Calculated properties

Within r²SCAN+rVV10, CoAsS(010) with a NiB(110) overlayer is found to have a dipole potential step across the interface of -0.20 eV.

Amm2 BaTiO3(100) on I-43m Ca4Al6O13(100) was studied in r²SCAN+rVV10, where its dipole potential step across the interface equals 1.55 eV.